DFT results

At the transition-state theory on RPBE with PBEsol's prefactor level, a single adatom of Pt at a step of type A (square microfacet) on Zr(0001) (remark: the same calculation in r2SCAN+rVV10 missed its lab check on barriers; the program warned about an electronic state; the slab's magnetism may be an artefact; the prefactor is assumed, and may be tenfold off) shows a per-path rate constant for interlayer exchange down the step at 25 °C of 7200 s⁻¹, a per-path rate constant for interlayer exchange down the step at 100 °C of 370000 s⁻¹, a per-path rate constant for interlayer exchange down the step at 250 °C of 3.2e+07 s⁻¹ and a per-path rate constant for interlayer exchange down the step at 400 °C of 3.8e+08 s⁻¹.
According to transition-state theory on RPBE with r2SCAN+rVV10's prefactor, a single adatom of In at a step of type A (square microfacet) on Cu(111) (remark: the same calculation in r2SCAN+rVV10 missed its lab check on barriers; the prefactor is assumed, and may be tenfold off) has a per-path rate constant for interlayer exchange down the step at 25 °C of 140000 s⁻¹, a per-path rate constant for interlayer exchange down the step at 100 °C of 3.3e+06 s⁻¹, a per-path rate constant for interlayer exchange down the step at 250 °C of 1.2e+08 s⁻¹ and a per-path rate constant for interlayer exchange down the step at 400 °C of 8.6e+08 s⁻¹.
At the transition-state theory on RPBE with r2SCAN+rVV10's prefactor level, a single Ir adatom at a B step (with a triangular microfacet), with Sn in every second site of its edge, of Ir(111) (remark: the same calculation in r2SCAN+rVV10 missed its lab check on barriers; the adatom is metastable, as it's lower once it enters or rearranges the surface; the added element's arrangement is assumed; the prefactor is assumed, and may be tenfold off) shows a per-path rate constant for interlayer exchange down the step at 25 °C of 520000 s⁻¹, a per-path rate constant for interlayer exchange down the step at 100 °C of 1.1e+07 s⁻¹, a per-path rate constant for interlayer exchange down the step at 250 °C of 3.7e+08 s⁻¹ and a per-path rate constant for interlayer exchange down the step at 400 °C of 2.5e+09 s⁻¹.
According to transition-state theory on r2SCAN+rVV10 with PBEsol's prefactor, a single antimony adatom at a close-packed step of V(110) (remark: this method missed its lab check on barriers; the prefactor is assumed, and may be tenfold off) has a per-path rate constant for interlayer exchange down the step at 25 °C of 3.1e+08 s⁻¹, a per-path rate constant for interlayer exchange down the step at 100 °C of 1.7e+09 s⁻¹, a per-path rate constant for interlayer exchange down the step at 250 °C of 1.2e+10 s⁻¹ and a per-path rate constant for interlayer exchange down the step at 400 °C of 3.5e+10 s⁻¹.
At the transition-state theory on r2SCAN+rVV10 with PBEsol's prefactor level, a single ruthenium adatom at the B-type step edge, with its triangular microfacet, on hafnium (0001) (remark: this method missed its lab check on barriers; the adatom is metastable, as it's lower once it enters or rearranges the surface; the program warned about an electronic state; the slab's magnetism may be an artefact; the prefactor is assumed, and may be tenfold off) shows a per-path rate constant for interlayer exchange down the step at 25 °C of 1.4e+07 s⁻¹, a per-path rate constant for interlayer exchange down the step at 100 °C of 1.6e+08 s⁻¹, a per-path rate constant for interlayer exchange down the step at 250 °C of 2.8e+09 s⁻¹ and a per-path rate constant for interlayer exchange down the step at 400 °C of 1.3e+10 s⁻¹.
According to transition-state theory on RPBE with r2SCAN+rVV10's prefactor, a single adatom of Ta at a step of type A (square microfacet) on Re(0001) (remark: the same calculation in r2SCAN+rVV10 missed its lab check on barriers; the prefactor is assumed, and may be tenfold off) has a per-path rate constant for interlayer exchange down the step at 25 °C of 30 s⁻¹, a per-path rate constant for interlayer exchange down the step at 100 °C of 4500 s⁻¹, a per-path rate constant for interlayer exchange down the step at 250 °C of 1.4e+06 s⁻¹ and a per-path rate constant for interlayer exchange down the step at 400 °C of 3.2e+07 s⁻¹.